Simulation summary

Calculations on MgHg2ZnTe4(11-20) surface in R3m (9.0 Å slab) with HLE16 yield an ionization potential (IP) of 6.63 eV.
Calculations on TiRuP(10-10) surface in P-62m (10.7 Å slab) with hybrid DFT (HSE06) yield a work function Φ of 3.86 eV.
With DFT (r2SCAN), we obtain for Al substituting for Ir in Ca4IrO6 in R-3c (1 in 4) a calculated largest eigenvalue gap in the neighborhood of the Fermi level of 2.845 eV and a calculated energy gap between occupied and unoccupied states of 0.000 eV.
With hybrid DFT (HSE06), we obtain for a neutral Au vacancy (V_Au) (site 1 of 4) in La3Au8Al3 in P-1 (28 atoms/cell) a N(E) within ~0.4 eV of E_F of 0.439 states/eV per atom.